DFT results

With HSE06+D3, we obtain for C4H5N3O2 [P1] (under 6 GPa) (remark: doubtful) a mean electron mass of 2.15 m_e.
Calculations on Al3PAs2 [I-4m2] with LMBJ (remark: doubtful) yield a mean electron mass of 0.36 m_e.
With DFT (PBEsol), we obtain for SrPtTeO6 [P312] a mean electron mass of 2.37 m_e.
Calculations on Cd4MgSTe4 [R3m] with DFT (PBEsol) yield a mean electron mass of 0.09 m_e.
With mBJ, we obtain for LiTePSe [R3m] a mean electron mass of 0.09 m_e.
Calculations on LiBrF6 [R-3m] with hybrid DFT (HSE06) (remark: doubtful) yield a mean electron mass of 2.59 m_e.
Calculations on Zn3SnSi2O8 [C2/m] with DFT (r2SCAN) yield a mean electron mass of 2.12 m_e.
Calculations on Pb4Zn2S3Te3 [P3m1] (at 3 GPa) with SOGGA yield a mean electron mass of 0.58 m_e.
With rev-vdW-DF2, we obtain for CrSCl [Pmmn] (-0.5% biaxial strain in the (001) plane) a mean electron mass of 0.39 m_e.
Calculations on LuAlO3 (LuAP) [R3m] (with the lattice vectors of BiAlO3) with DFT (PBEsol) yield a mean electron mass of 0.36 m_e.
Calculations on C2H3P [Cmc21] with rVV10 yield a mean electron mass of 1.29 m_e.
Calculations on K2CdSiTe4 [Fmm2] (+2.25% biaxial strain in the (010) plane, other dimensions held) with DFT (r2SCAN) (remark: doubtful) yield a mean electron mass of 0.67 m_e.